First-principles data

At the RPBE level, TaNbN in P3m1 shows a density of electronic states g(E) within roughly 0.4 eV on either side of the Fermi level of 0.414 states/eV per atom.
At the HSE06 hybrid DFT level, the (110) surface of zinc-blende BP in F-43m (9.6 Å film) shows an electron affinity (EA) of 4.82 eV.
At the DFT (PBEsol) level, a neutral Te-on-Se antisite defect in a sheet of SbInSeTe2 (35-atom cell) shows a separation of the outermost nuclei along the surface normal of 6.895 angstrom, a mean outward relaxation of the nearest neighbours around the defect of 0.094 angstrom and a maximum displacement of a host atom from its unrelaxed position of 0.156 angstrom.
At the DFT-LDA level, HfTi2Fe in P4/mmm, #123 shows a single-crystal elastic constant C13 of 105.3 GPa, a single-crystal elastic constant C33 of 207.8 GPa, a single-crystal elastic constant C44 of 49.26 GPa, a polycrystalline Poisson's ratio ν (Hill average) of 0.328, an aggregate compressional wave velocity VP of 5.007 km s⁻¹ and a polycrystalline transverse sound velocity of 2.533 km s⁻¹.